1. W5Ta (P2/m): optB88-vdW (remark: doubtful: it includes the strain energy of another functional's geometry) heat of formation -0.04 eV/atom
2. GaCuIBr3 (Cm): PET-OMAD-S (machine-learned potential) (remark: doubtful: it includes the strain energy of another functional's geometry) heat of formation -0.58 eV/atom
3. AlScIn4As5N (P3m1): DFT-r2SCAN heat of formation -0.43 eV/atom
4. Cd3SeTe2 (P31m): PET-OMat-S+D3(BJ) (machine-learned potential) heat of formation -0.41 eV/atom
5. tetragonal BaFe2As2 (I4/mmm): r²SCAN+rVV10 heat of formation -0.45 eV/atom
6. Zr4C3N (Pm-3m): DFT-r2SCAN heat of formation -1.33 eV/atom
7. ordered Sc0.5In0.25Al0.25N (R-3m): DFT-r2SCAN heat of formation -1.34 eV/atom
8. ordered In0.5Ga0.5Sb (P3m1): DFT-PBEsol heat of formation -0.08 eV/atom
9. Sr2Pb2Bi3Cl3 (Cm): PET-MAD-S 1.6 (machine-learned potential) heat of formation -1.23 eV/atom
10. chalcopyrite CdSnP2 (I-42d): RPBE heat of formation -0.11 eV/atom [experiment: formation enthalpy = -89.8 kJ/mol]
11. wollastonite (CaSiO3) (P-1): r²SCAN+rVV10 (remark: doubtful: it includes the strain energy of another functional's geometry) heat of formation -3.35 eV/atom [experiment: formation enthalpy = -1635 kJ/mol (triclinic)]
12. CdSiO3 (C2/m): MACE-MPA-0 (machine-learned potential) heat of formation -1.98 eV/atom [experiment: CdSiO3 (phase not stated): formation enthalpy = -1189 kJ/mol (298 K)]
13. VSnSe4 (P2/m), sheet, 1 layer: PBE+D3(BJ) heat of formation -0.33 eV/atom
14. RuAlLa (Imma): DFT-r2SCAN (remark: doubtful: it includes the strain energy of another functional's geometry) heat of formation -0.49 eV/atom
15. NbWO4 (Cmmm): optB88-vdW (remark: doubtful: it includes the strain energy of another functional's geometry) heat of formation -2.39 eV/atom
16. Ge2SbGaTe5 (P3m1): vdW-DF-cx (remark: doubtful: it includes the strain energy of another functional's geometry) heat of formation -0.14 eV/atom